Q: What does r²SCAN with semicore states give for an In atom (bonded to 5 O at 2.00 to 2.25 Å) in a-In–Ga–Zn–O with cation ratio In:Ga:Zn = 5:1:3 (defect-free, melt-quenched sample 2) (remark: such values missed their lab check, which had only other elements; a learned potential made the glass)?
A: The quadrupole coupling C_Q of ¹¹⁵In is -195 MHz.